Calculated properties

compound & space group & system & functional & remark & CBM effective mass [m₀] \\
\hline
monoclinic CrTe$_2$I & C2/m & atomically thin sheet, number of layers: 2 & r²SCAN+D3(BJ) & - & 0.52 \\
BeCd4SeS4 & P1 & - & DFT (r2SCAN) & - & 0.18 \\
monoclinic SnAg$_4$Mg$_2$GeSe$_8$ & C2 & - & DFT (r2SCAN) & - & 0.13 \\
Ga2TeS & P-3m1 & sheet, 4 layers & DFT (LDA) & - & 0.14 \\
VMnAl2 & F-43m & - & DFT (PBEsol) & doubtful: the gap is so narrow that the bands may be inverted & 0.84 \\
monoclinic SnPbCs$_2$GeTe$_4$ & Cm & - & DFT (PBEsol) & doubtful & 0.28 \\
Na6AsPS8 & Pm & - & DFT (PBEsol) & doubtful & 1.85 \\
tetragonal BeGeN$_2$ & I$\bar{4}$2d & - & r²SCAN+SOC & - & 0.37 \\
monoclinic Hg$_2$Mg$_2$TeSe$_3$ & Pm & - & LMBJ & - & 0.18 \\
tetragonal Pd$_4$ZrHf$_2$As$_4$ & I$\bar{4}$2m & - & r²SCAN+rVV10 & - & 0.43 \\
LuSb5TeO12 & P1 & - & rev-vdW-DF2 & - & 1.38 \\
Cs2H4AsPO8 & C2 & - & TPSS & - & 0.60 \\
trigonal Sb$_4$Te$_3$SeBr$_4$ & P3m1 & - & DFT (r2SCAN) & - & 0.23 \\
monoclinic Mo$_3$WSe$_4$Te$_4$ & Cm & - & r²SCAN+D3(BJ) & doubtful & 0.60 \\
In2SiS3 & P-1 & - & hybrid DFT (HSE06) & - & 0.42 \\
trigonal PbGeTeO$_6$ & P312 & - & DFT (LDA) & - & 0.39 \\
MgI2 & R-3m & sheet, 1 layer & r²SCAN+D3(BJ) & - & 0.39 \\
monoclinic AgNa$_3$Fr$_4$S$_4$ & C2/m & - & DFT (r2SCAN) & - & 0.32 \\
triclinic Be$_2$GeSiAs$_3$P & P1 & - & DFT (r2SCAN) & - & 0.31 \\
orthorhombic Cd$_3$PbSe$_2$S$_2$ & Pmm2 & - & DFT (r2SCAN) & - & 0.25 \\
cubic SnTiSrBaO$_6$ & F$\bar{4}$3m & - & DFT (LDA) & doubtful & 3.10 \\
rhombohedral Ga$_2$RaBr$_6$ & R3 & atomically thin sheet, 1L & r²SCAN+D3(BJ)+SOC & - & 1.12 \\
NaCu3ZrSe2S2 & Cmm2 & - & DFT (r2SCAN) & - & 0.34 \\
rhombohedral VTe$_2$H & R3m & atomically thin sheet, number of layers: 2 & HISS & - & 0.48 \\